[RPBE//rev-vdW-DF2] Mo(111) with adsorbed BH2N(CH3)2 (remark: the same calculation in rev-vdW-DF2 missed its lab check on binding energies): harmonic Gibbs free energy of adsorption at 10 Pa and 200 °C = 0.50 eV, harmonic Gibbs free energy of adsorption at 10 Pa and 300 °C = 0.77 eV, harmonic Gibbs free energy of adsorption at 10 Pa and 400 °C = 1.04 eV
[optB88-vdW//rev-vdW-DF2] acetylacetone (Hacac) adsorbed on the Pt(111) surface, Hacac: acetylacetone (enol) (remark: the same calculation in rev-vdW-DF2 missed its lab check on binding energies): harmonic Gibbs free energy of adsorption at 10 Pa and 200 °C = 0.27 eV, harmonic Gibbs free energy of adsorption at 10 Pa and 300 °C = 0.57 eV, harmonic Gibbs free energy of adsorption at 10 Pa and 400 °C = 0.88 eV
[r²SCAN+rVV10//rev-vdW-DF2] Ir(C2H4)2(acac) adsorbed on the Ir(111) surface, acac: acetylacetonate (remark: the same calculation in rev-vdW-DF2 missed its lab check on binding energies): harmonic Gibbs free energy of adsorption at 10 Pa and 200 °C = -1.48 eV, harmonic Gibbs free energy of adsorption at 10 Pa and 300 °C = -1.15 eV, harmonic Gibbs free energy of adsorption at 10 Pa and 400 °C = -0.83 eV
[optB88-vdW//rev-vdW-DF2] adsorbed SiCl3OCH3 on Si-terminated TaSi2(10-12) (remark: the same calculation in rev-vdW-DF2 missed its lab check on binding energies): harmonic Gibbs free energy of adsorption at 10 Pa and 200 °C = 0.65 eV, harmonic Gibbs free energy of adsorption at 10 Pa and 300 °C = 0.91 eV, harmonic Gibbs free energy of adsorption at 10 Pa and 400 °C = 1.16 eV
[optB88-vdW//rev-vdW-DF2] SiBr4 adsorbed on Si-terminated ZrSi2(021) (axes c < a < b) (remark: the same calculation in rev-vdW-DF2 missed its lab check on binding energies): harmonic Gibbs free energy of adsorption at 10 Pa and 200 °C = 0.66 eV, harmonic Gibbs free energy of adsorption at 10 Pa and 300 °C = 0.91 eV, harmonic Gibbs free energy of adsorption at 10 Pa and 400 °C = 1.16 eV
[RPBE//rev-vdW-DF2] SiCl2 adsorbed on Ni/Si-terminated NiSi(010) (axes b < a < c) (remark: the same calculation in rev-vdW-DF2 missed its lab check on binding energies): harmonic Gibbs free energy of adsorption at 10 Pa and 200 °C = -0.57 eV, harmonic Gibbs free energy of adsorption at 10 Pa and 300 °C = -0.31 eV, harmonic Gibbs free energy of adsorption at 10 Pa and 400 °C = -0.04 eV
[r²SCAN+rVV10//rev-vdW-DF2] surface-bound WCl6 on silicon-terminated tetragonal WSi2(112) (remark: the same calculation in rev-vdW-DF2 missed its lab check on binding energies; some starts fell apart, so it may be short-lived): harmonic Gibbs free energy of adsorption at 10 Pa and 200 °C = -1.62 eV, harmonic Gibbs free energy of adsorption at 10 Pa and 300 °C = -1.38 eV, harmonic Gibbs free energy of adsorption at 10 Pa and 400 °C = -1.14 eV
[rev-vdW-DF2] Al(C2H5)2F adsorbed on Al/Ir-terminated IrAl(110) (remark: this method missed its lab check on binding energies): harmonic Gibbs free energy of adsorption at 10 Pa and 200 °C = -0.73 eV, harmonic Gibbs free energy of adsorption at 10 Pa and 300 °C = -0.42 eV, harmonic Gibbs free energy of adsorption at 10 Pa and 400 °C = -0.11 eV
[optB88-vdW//rev-vdW-DF2] adsorbed MoCl3 on Si-terminated Mo3Si(110) (remark: the same calculation in rev-vdW-DF2 missed its lab check on binding energies): harmonic Gibbs free energy of adsorption at 10 Pa and 200 °C = -2.64 eV, harmonic Gibbs free energy of adsorption at 10 Pa and 300 °C = -2.35 eV, harmonic Gibbs free energy of adsorption at 10 Pa and 400 °C = -2.07 eV
[r²SCAN+rVV10//rev-vdW-DF2] PtF3 adsorbed on Si-terminated PtSi(011) (axes b < a < c) (remark: the same calculation in rev-vdW-DF2 missed its lab check on binding energies; some starts fell apart, so it may be short-lived): harmonic Gibbs free energy of adsorption at 10 Pa and 200 °C = -4.35 eV, harmonic Gibbs free energy of adsorption at 10 Pa and 300 °C = -4.08 eV, harmonic Gibbs free energy of adsorption at 10 Pa and 400 °C = -3.80 eV
[optB88-vdW//rev-vdW-DF2] Al(acac)Cl2* on Al/Rh-terminated RhAl(110), acac: acetylacetonate (remark: the same calculation in rev-vdW-DF2 missed its lab check on binding energies): harmonic Gibbs free energy of adsorption at 10 Pa and 200 °C = -0.06 eV, harmonic Gibbs free energy of adsorption at 10 Pa and 300 °C = 0.27 eV, harmonic Gibbs free energy of adsorption at 10 Pa and 400 °C = 0.60 eV
[optB88-vdW//rev-vdW-DF2] N2 adsorbed on W(110) (remark: the same calculation in rev-vdW-DF2 missed its lab check on binding energies): harmonic Gibbs free energy of adsorption at 10 Pa and 200 °C = -0.39 eV, harmonic Gibbs free energy of adsorption at 10 Pa and 300 °C = -0.15 eV, harmonic Gibbs free energy of adsorption at 10 Pa and 400 °C = 0.09 eV